Calculated properties

[r²SCAN+D3(BJ)+SOC] monoclinic Li2InBiTe4 in P2/m: volume = 28 Å³ per atom